- α-cristobalite SiO2(101) with 4.9 single silanols per nm², gain peak (mostly the rock of CH3 bonded to N) in the infrared difference spectrum (after less before, reacting groups only, field normal to the surface, 20 cm-1 line width) of the step O-SiMe3* + ZrCp(NMe2)3 → O-Zr(C5H5)(NMe2)2* + SiMe3(NMe2) (earlier: SiMe3(NMe2) binds at O-H and loses NMe2 as HNMe2), 1.6 nm² cell: r2SCAN+rVV10 (remark: not checked against measurements; the product may have lower forms) IR band strength gained per cell, quoted for a single line with the same peak height 15 km/mol